Computed values

Formula & System & Theory & Remark & Result \\
\hline
amorphous Al$_{2}$O$_{3}$ surface bearing 7.2 OH groups per nm² & reaction O-H* + MoOCl4 → O-MoOCl3* + HCl at a full inhibitor layer of butylphosphonic acid (bound by BuPO3H2 + OH* → PC4H10O3* + H2O; 5.4 per nm²), 1.11 nm² cell, gas at 10 Pa & transition-state theory on optB88-vdW//r2SCAN+rVV10 & not checked against measurements; from a constrained structure, not a true saddle; one patch of a glass that a learned potential made; the final products' energy is unknown; the reference layer relaxed to a lower form; the slab has a lower form; with estimated vibrations & lg(r$_{net}$ / s⁻¹) per site, competing pathways excluded, T = 250 °C -82.4; lg(r$_{net}$ / s⁻¹) per site, competing pathways excluded, T = 400 °C -64.2; lg(r$_{net}$ / s⁻¹) per site, competing pathways excluded, T = 550 °C -52.5 \\
bare (111) face of copper & reaction C4H9S* + H2O → BuSH + OH* at a full inhibitor layer of butanethiol (bound by BuSH → C4H9S* + ½ H2; 6.1 per nm²), 1.48 nm² cell, gas at 10 Pa & transition-state theory on optB88-vdW//r2SCAN+rVV10 & r2SCAN+rVV10 missed its lab check on layers' densities and losses; a higher saddle may lie on the way & lg(r$_{net}$ / s⁻¹) per site, competing pathways excluded, T = 150 °C -12.9; lg(r$_{net}$ / s⁻¹) per site, competing pathways excluded, T = 250 °C -9.1; lg(r$_{net}$ / s⁻¹) per site, competing pathways excluded, T = 350 °C -6.7; lg(r$_{net}$ / s⁻¹) per site, competing pathways excluded, T = 450 °C -5.2 \\
bare TiN(100) & reaction [C6H6N]* + MoO2Cl2 → Cl* + [C6H6N]MoO2Cl at a full inhibitor layer of aniline (bound by aniline → C6H6N* + ½ H2; 4.5 per nm²), 1.78 nm² cell, gas at 10 Pa & transition-state theory on r2SCAN+rVV10 & not checked against measurements; from a constrained structure, not a true saddle; in the adsorbed product the ligand only bridges to the surface; its electronic state is in doubt; the top may be a constrained point on the way into the layer; with estimated vibrations & lg(r$_{net}$ / s⁻¹) per site, competing pathways excluded, T = 250 °C -11.3; lg(r$_{net}$ / s⁻¹) per site, competing pathways excluded, T = 400 °C -8.9; lg(r$_{net}$ / s⁻¹) per site, competing pathways excluded, T = 550 °C -7.3 \\
amorphous HfO$_{2}$ surface bearing 6.7 OH groups per nm² & reaction O-H* + MoOF4 → O-MoOF3* + HF, 1.19 nm² cell, gas at 10 Pa & transition-state theory on r2SCAN+rVV10 & this method missed its lab check on sticking probabilities; includes a rearrangement of the surface; one patch of a glass that a learned potential made; the adsorbed molecule has a nearly broken bond; the products lie above the transition state; the saddle covers only part of the step & lg(r$_{net}$ / s⁻¹) per site, competing pathways excluded, T = 150 °C -2.0; lg(r$_{net}$ / s⁻¹) per site, competing pathways excluded, T = 250 °C 1.7; lg(r$_{net}$ / s⁻¹) per site, competing pathways excluded, T = 350 °C 3.9; lg(r$_{net}$ / s⁻¹) per site, competing pathways excluded, T = 450 °C 4.1 \\
amorphous SiO2 with 4.1 OH per nm² & reaction Mo(CO)6 → Mo(CO)5* + CO at a full inhibitor layer of 2,2,6,6-tetramethyl-3,5-heptanedione (enol) (bound by Hthd + OH* → C11H19O2* + H2O; 1.4 per nm²), less one molecule per cell,, 1.45 nm² cell, gas at 10 Pa & transition-state theory on rev-vdW-DF2//r2SCAN+rVV10 & not checked against measurements; from a constrained structure, not a true saddle; one patch of a glass that a learned potential made; the slab has a lower form; with estimated vibrations & lg(r$_{net}$ / s⁻¹) per site, competing pathways excluded, T = 150 °C -9.9; lg(r$_{net}$ / s⁻¹) per site, competing pathways excluded, T = 250 °C -8.1; lg(r$_{net}$ / s⁻¹) per site, competing pathways excluded, T = 350 °C -6.8 \\
bare (110) face of tungsten & reaction C4H11OSi* → CH3* + C3H8OSi* at a full inhibitor layer of methoxytrimethylsilane (bound by SiMe3(OMe) → SiC4H11O* + ½ H2; 2.7 per nm²), 1.48 nm² cell & transition-state theory on optB88-vdW//r2SCAN+rVV10 & r2SCAN+rVV10 missed its lab check on layers' densities and losses; a product that is written as adsorbed lies loose; other bonds change too; some of the layer's molecules broke further as it was packed; the product can fall back, so it assumes a further step that takes 1 s; the products may lie far above their lowest places & lg(r$_{net}$ / s⁻¹) per site, competing pathways excluded, T = 150 °C -4.2; lg(r$_{net}$ / s⁻¹) per site, competing pathways excluded, T = 250 °C -3.4; lg(r$_{net}$ / s⁻¹) per site, competing pathways excluded, T = 350 °C -2.9; lg(r$_{net}$ / s⁻¹) per site, competing pathways excluded, T = 450 °C -2.5 \\
bare (0001) face of ruthenium & reaction [C2H2N3]H* + Ru(EtCp)2 → [C2H2N3]Ru(EtCp)* + EtCpH (Ru(EtCp)2 = bis(ethylcyclopentadienyl)ruthenium) at a full inhibitor layer of 1,2,4-triazole (bound by triazole → C2H3N3*; 3.8 per nm²), 1.57 nm² cell, gas at 10 Pa & transition-state theory on rev-vdW-DF2//r2SCAN+rVV10 & not checked against measurements; the product can fall back, so it assumes a further step that takes 1 s; with estimated vibrations & lg(r$_{net}$ / s⁻¹) per site, competing pathways excluded, T = 150 °C -31.0; lg(r$_{net}$ / s⁻¹) per site, competing pathways excluded, T = 250 °C -26.4; lg(r$_{net}$ / s⁻¹) per site, competing pathways excluded, T = 350 °C -22.0 \\
a-Si$_{3}$N$_{4}$ with an areal density of 4.3 per nm² for NH$_{2}$ and 4.3 per nm² for NH & reaction RuCpEt(CO)2 → RuC9H10O2* (in which the surface's Si-N bond parts; RuCpEt(CO)2 = dicarbonyl(cyclopentadienyl)(ethyl)ruthenium) at a full inhibitor layer of acetylacetone (enol) (bound by Hacac + NH2* → C5H7O2* + NH3; 3.4 per nm²), less one molecule per cell,, 1.16 nm² cell, gas at 10 Pa & transition-state theory on r2SCAN+rVV10 & not checked against measurements; its edge-sharing tetrahedra may be unusually reactive; one patch of a glass that a learned potential made; the product can fall back, so it assumes a further step that takes 1 s; the slab has a lower form; with estimated vibrations & lg(r$_{net}$ / s⁻¹) per site, competing pathways excluded, T = 150 °C -25.0; lg(r$_{net}$ / s⁻¹) per site, competing pathways excluded, T = 250 °C -23.2; lg(r$_{net}$ / s⁻¹) per site, competing pathways excluded, T = 350 °C -22.0 \\
AlN(0001) with every outermost Al atom capped, 75% by NH$_{2}$ and 25% by NH$_{3}$ & reaction N-H* + Hf(NO3)4 → N-Hf(NO3)3* + HNO3, 1.00 nm² cell, gas at 10 Pa & transition-state theory on HSE06-D3(BJ)//r2SCAN+rVV10 & r2SCAN+rVV10 missed its lab check on sticking probabilities; a higher saddle may lie on the way; an upper limit; the adsorbed molecule has a nearly broken bond; the polar slab has an unscreened field & lg(r$_{net}$ / s⁻¹) per site, competing pathways excluded, T = 150 °C -17.6; lg(r$_{net}$ / s⁻¹) per site, competing pathways excluded, T = 250 °C -14.7; lg(r$_{net}$ / s⁻¹) per site, competing pathways excluded, T = 350 °C -12.7; lg(r$_{net}$ / s⁻¹) per site, competing pathways excluded, T = 450 °C -11.3 \\
bare (110) face of molybdenum & reaction [C4H7O]* + Hf(NMe2)4 → NMe2* + [C4H7O]Hf(NMe2)3* (Hf(NMe2)4 = tetrakis(dimethylamido)hafnium) at a full inhibitor layer of butanal (bound by butanal → C4H7O* + ½ H2; 5.9 per nm²), less one molecule per cell,, 1.54 nm² cell, gas at 10 Pa & transition-state theory on r2SCAN+rVV10 & not checked against measurements; from a constrained structure, not a true saddle; the final products' energy is unknown; with estimated vibrations & lg(r$_{net}$ / s⁻¹) per site, competing pathways excluded, T = 150 °C -42.8; lg(r$_{net}$ / s⁻¹) per site, competing pathways excluded, T = 250 °C -35.8; lg(r$_{net}$ / s⁻¹) per site, competing pathways excluded, T = 350 °C -31.0 \\